Calculated properties

Within DFT (PBE), TaSi in Fm3̄m, #225 (remark: without LO-TO splitting) is found to have a highest Γ-point phonon frequency of 356 cm-1.

HfZrGe₂Se₈ in C222, #21 was studied in SevenNet-0 (machine-learned potential) (remark: doubtful: it relaxed to a cell whose proportions differ from the given one's by over 8%; without LO-TO splitting), where its highest Γ-point phonon frequency equals 229 cm-1.

Within PET-MAD-S 1.6 (machine-learned potential), TiMo in Cmmm, #65 (strained +1.2% in shear between [100] and [010]) (remark: without LO-TO splitting) is found to have a highest Γ-point phonon frequency of 235 cm-1.

LaNiPS in P4/nmm, #129 was studied in MACE-MPA-0 (machine-learned potential) (remark: doubtful: it relaxed to a cell whose proportions differ from the given one's by over 8%; without LO-TO splitting), where its highest Γ-point phonon frequency equals 314 cm-1.

Within DFT (PBE), CsLiTeO₄ in I4̄, #82 (remark: without LO-TO splitting) is found to have a highest Γ-point phonon frequency of 770 cm-1.

Within DFT (PBE), Ag₂Y in Fd3̄m, #227 (remark: without LO-TO splitting) is found to have a highest Γ-point phonon frequency of 222 cm-1.

NbZrSi₂O₈ in I4̄m2, #119 was studied in MACE-MPA-0 (machine-learned potential) (remark: without LO-TO splitting), where its highest Γ-point phonon frequency equals 960 cm-1.

L10 TiGa in P4/mmm, #123 was studied in PET-OMAD-S (machine-learned potential) (remark: without LO-TO splitting), where its highest Γ-point phonon frequency equals 262 cm-1.

α-PbO in P4/nmm, #129 (-1% isotropic strain within the (001) plane) was studied in PET-OMat-S+D3(BJ) (machine-learned potential) (remark: without LO-TO splitting), where its highest Γ-point phonon frequency equals 414 cm-1.

LiPbH₃ in Pm3̄m, #221 was studied in PET-MAD-S 1.6 (machine-learned potential) (remark: without LO-TO splitting), where its highest Γ-point phonon frequency equals 1130 cm-1.

Within SevenNet-0 (machine-learned potential), ordered GaP₀.₅As₀.₅ in P3m1, #156 (remark: without LO-TO splitting) is found to have a highest Γ-point phonon frequency of 334 cm-1.

Within DFT (PBEsol), ordered Cd₀.₅Zn₀.₅Se in P3m1, #156 (remark: without LO-TO splitting) is found to have a highest Γ-point phonon frequency of 210 cm-1.

Within DFT (PBEsol), AgYO₂ in P6₃/mmc, #194 (-0.5% isotropic strain within the (112̄0) plane) (remark: without LO-TO splitting) is found to have a highest Γ-point phonon frequency of 662 cm-1.

Within MACE-MPA-0 (machine-learned potential), ordered Sc₀.₅In₀.₅N in R3̄m, #166 (under biaxial strain of +2% in the (0001) plane, other dimensions fixed) (remark: without LO-TO splitting) is found to have a highest Γ-point phonon frequency of 465 cm-1.

RuAl₂ in I4/mmm, #139 (-0.5% isotropic strain within the (001) plane) was studied in DFT (PBE) (remark: without LO-TO splitting), where its highest Γ-point phonon frequency equals 441 cm-1.

Within revPBE, MnAu₂ in I4/mmm, #139 (remark: without LO-TO splitting) is found to have a highest Γ-point phonon frequency of 173 cm-1.

Pb2TiSnO6 in P4/mmm was studied in MACE-MPA-0 (machine-learned potential) (remark: without LO-TO splitting), where its highest Γ-point phonon frequency equals 725 cm-1.

Within DFT (PBEsol), Cd₃GaN in Pm3̄m, #221 (remark: without LO-TO splitting) is found to have a highest Γ-point phonon frequency of 370 cm-1.

Within PET-OMAD-S (machine-learned potential), Ta₂ZnSn in Pmmm, #47 (+1.6% isotropic strain within the (001) plane) (remark: without LO-TO splitting) is found to have a highest Γ-point phonon frequency of 195 cm-1.

Within MACE-MPA-0 (machine-learned potential), GdHgAl in P63/mmc (remark: without LO-TO splitting) is found to have a highest Γ-point phonon frequency of 264 cm-1.

Within PET-OMat-S (machine-learned potential), W2MoO9 in Cmmm (remark: without LO-TO splitting) is found to have a highest Γ-point phonon frequency of 935 cm-1.

Ta2VSi6 in C222 was studied in MACE-MPA-0 (machine-learned potential) (remark: without LO-TO splitting), where its highest Γ-point phonon frequency equals 409 cm-1.

Within PET-MAD-S 1.6 (machine-learned potential), AuCd₄ in Ccce, #68 (remark: without LO-TO splitting) is found to have a highest Γ-point phonon frequency of 149 cm-1.

ZrPtSi in Pnma (+3% biaxial strain in the (001) plane, other dimensions held) was studied in MACE-MPA-0 (machine-learned potential) (remark: without LO-TO splitting), where its highest Γ-point phonon frequency equals 299 cm-1.

BaGeMoO6 in P312 was studied in PET-MAD-S 1.6 (machine-learned potential) (remark: without LO-TO splitting), where its highest Γ-point phonon frequency equals 768 cm-1.

Within DFT (PBE), rock salt HfC in Fm3̄m, #225 (remark: without LO-TO splitting) is found to have a highest Γ-point phonon frequency of 433 cm-1.

Within r2SCAN meta-GGA, a sheet of TaSe2 (remark: without LO-TO splitting) is found to have a highest Γ-point phonon frequency of 265 cm-1.

Ti₄Ni₃P₈ in P4̄m2, #115 was studied in PET-OMat-S (machine-learned potential) (remark: without LO-TO splitting), where its highest Γ-point phonon frequency equals 388 cm-1.

Within EAM (force field), Pd₂AuAg in C2/m, #12 (remark: without LO-TO splitting) is found to have a highest Γ-point phonon frequency of 188 cm-1.

TiRuIrAl in P4mm, #99 (uniaxial strain ε = +3% along [001]) was studied in PET-MAD-S 1.6 (machine-learned potential) (remark: without LO-TO splitting), where its highest Γ-point phonon frequency equals 399 cm-1.

Ba₆N₂PSb in P4/mmm, #123 was studied in DFT (PBEsol) (remark: without LO-TO splitting), where its highest Γ-point phonon frequency equals 353 cm-1.

Within PET-OMAD-S (machine-learned potential), HfZr₂TiN₄ in P2/m, #10 (remark: without LO-TO splitting) is found to have a highest Γ-point phonon frequency of 584 cm-1.